Simulation summary

Task: estimate the DFT (PBE) result for a Zn-on-Cu substitution in AgCuAl6 (Pmmm, #47) (1 out of 4).
Answer: substitution energy 0.29 eV

Task: estimate the MACE-MPA-0 (machine-learned potential) result for Sb substituting for Si (site 1 of 8) in GeSi4 (Cm) (1 in 24).
Answer: substitution energy 0.63 eV

Task: estimate the r²SCAN+rVV10 result for Ba3Sr3GaBiO2 (P-4m2).
Answer: volume 29.0 Å³/atom

Q: What does r2SCAN meta-GGA give for a (0001)-oriented corundum-type In2O3 surface (R-3c, #167) (12.3 Å thick film)?
A: The ionization energy is 6.40 eV.
When In2O3 (Ia-3) is measured, the ionisation energy is 8.15 eV.

Q: What does PBEsol+D3 give for a (010)-oriented In3AlGa2P3As3 surface (Cm, #8) (6.1 Å thick film)?
A: The electron affinity is 4.78 eV.

Task: estimate the PBE+D3(BJ) result for chalcopyrite CdGeAs2 (remark: doubtful: it includes the strain energy of another functional's geometry).
Answer: energy of formation -0.03 eV/atom
When it is measured, the formation enthalpy is -64.8 kJ/mol, or -0.168 eV/atom.

Task: estimate the DFT (PBEsol) result for an Al-on-Sn substitution in SnSe2O6 (Pa-3, #205) (1 out of 4).
Answer: calculated widest gap near the Fermi level 3.263 eV and calculated gap between filled and empty levels 0.000 eV

Task: estimate the DFT (PBE) result for a (100)-oriented CoNiSi4 surface (C2/m, #12) (12.3 Å thick film).
Answer: work function 4.88 eV

Task: estimate the DFT-LDA result for the (100) surface of Ga3NAs2 (Imm2) (7.6 Å film).
Answer: ionization energy 5.35 eV

Task: estimate the DFT (PBEsol) result for a (111)-oriented CaCl2 surface (Fm-3m, #225) (15.3 Å thick film).
Answer: surface energy 0.19 J/m2

Q: What does PBE+D3(BJ) give for HfSnS4 (P2/m, #10)?
A: The energy of formation is -1.05 eV/atom.

Task: estimate the DFT (PBE) result for a (110)-oriented Fe2PtNi surface (Pmmm, #47) (4.3 Å thick film).
Answer: surface energy 1.84 J/m2

Q: What does r2SCAN meta-GGA give for a sheet of PtS2 (P-3m1, #164) (layer count 4)?
A: The electron affinity is 4.99 eV.

Q: What does DFT (PBE) give for a Cl-on-O substitution (next to 2 Hf and 1 Sn) in HfSnO4 (Cmmm, #65) (1 out of 16)?
A: The substitution energy is 3.83 eV.

Q: What does DFT-LDA give for a (0001)-oriented WCoAl surface (P3112, #151) (6.4 Å thick film)?
A: The mean distance to the nearest neighbour is 2.428 Å, the distance between the film's outermost nuclei is 5.238 Å and the shortest distance between two atoms is 2.326 Å.

Q: What does DFT (PBE) give for a neutral missing O atom (next to 1 W) in tetragonal WO3 (P4/nmm, #129) (periodic cell with 32 atoms)?
A: The largest shift of a host atom is 0.402 Å.

Task: estimate the DFT (PBE) result for an As-on-P substitution (site 2 of 2) in Mg3P2 (Ia-3, #206) (1 out of 16).
Answer: substitution energy 0.17 eV

Q: What does r2SCAN meta-GGA give for rock-salt CaSe (Fm-3m)?
A: The volume is 26.2 Å³/atom.

Task: estimate the DFT (PBE) result for a (11-20)-oriented hexagonal delafossite CuScO2 surface (8.0 Å thick film) (remark: doubtful: it includes the strain energy of another functional's geometry).
Answer: surface energy 1.14 J/m2

Task: estimate the DFT (PBEsol) result for the (010) surface of NiAl3 (P21/m) (4.3 Å film).
Answer: mean distance to the nearest neighbour 2.481 Å, distance between the film's outermost nuclei 3.049 Å and shortest distance between two atoms 2.394 Å

Q: What does PW91 give for a (110) film of YScN2 (around 10 Å thick, {100} surface in the parent cubic setting, substitutional In on the outermost Y sites)?
A: The calculated smallest direct gap is 0.515 eV.

Task: estimate the HSEsol result for a sheet of MoSeTe (P63mc, #186) (layer count 1) (remark: doubtful).
Answer: electron affinity 3.37 eV

Q: What does DFT-LDA give for InSb-I?
A: The lattice constant a is 6.426 Å, the density is 5.921 g/cm³, the mean distance to the nearest neighbour is 2.783 Å and the mean distance from In to its 4 nearest neighbours is 2.783 Å.
In the lab, InSb (F-43m) shows a = 6.46 Å (zincblende, single crystal, 300 K) and a density of 5780 kg/m³ (zincblende, 298 K).

Q: What does DFT (PBEsol) give for a Hf-on-Zr substitution (site 1 of 3) in Zr5TiN6 (Pmmm, #47) (1 out of 10)?
A: The density of states within about 0.4 eV of the Fermi level is 0.346 states/eV per atom.

Task: estimate the DFT-LDA result for a (010)-oriented SiO2 surface (Cc, #9) (13.2 Å thick film) (remark: doubtful: it includes the strain energy of another functional's geometry).
Answer: surface energy 1.92 J/m2
In experiments on SiO2 (phase not stated), the mean surface energy is 0.307 J/m² (silica).

Q: What does DFT (PBE) give for a (11-20)-oriented NiFe surface (R-3m, #166) (4.9 Å thick film)?
A: The density of states within about 0.2 eV of the Fermi level is 1.037 states/eV per atom, the spin polarisation near the Fermi level is -63.84 % and the largest spin moment on one atom is 3.014 μB.

Task: estimate the PBEsol+D3(BJ) result for Al6As4SbP (C222, #21).
Answer: hole mass (harmonic mean over directions) 0.248 m_e

Q: What does rVV10 give for Ge4S2SeTe (Pm)?
A: The shear modulus (Hill average) is 15.36 GPa, the Young's modulus (Hill average) is 38.86 GPa and the Poisson's ratio (Hill average) is 0.265.

Q: What does PET-OMAD-S+D3(BJ) (machine-learned potential) give for cubic SrSnO3 (Pm-3m, #221)?
A: The longitudinal speed of sound in a polycrystal is 6.675 km/s, the transverse speed of sound in a polycrystal is 3.860 km/s and the elastic Debye temperature is 540.9 K.

Task: estimate the MACE-MPA-0 (machine-learned potential) result for ordered Sn0.5Ge0.5O2 (P2/c, #13).
Answer: volume 10.9 Å³/atom

Task: estimate the SevenNet-l3i5 (machine-learned potential) result for a neutral missing O atom (next to 3 Mg and 1 Ti) in inverse spinel Mg2TiO4 (Imma, #74) (supercell size: 28 atoms, reference: pure elements).
Answer: defect formation energy 6.01 eV

Q: What does r²SCAN+D3(BJ) give for a sheet of I-Cu2WS4 (layer count 2)?
A: The ionization energy is 5.88 eV.